First-principles data

VCrPd6 [P4/mmm, No. 123], neutral C_i center, periodic cell with 32 atoms
functional: HSEsol
density of states within about 0.4 eV of the Fermi level: 0.499 states/eV per atom
spin polarisation near the Fermi level: 30.16 %
net spin moment of the cell: 19.64 μB
largest spin moment on one atom: 3.551 μB

TiMo3Se8 [P-6m2, No. 187], As_Se center (site 2 of 4), 1 of 24 replaced
functional: LDA
density of states within about 0.4 eV of the Fermi level: 0.287 states/eV per atom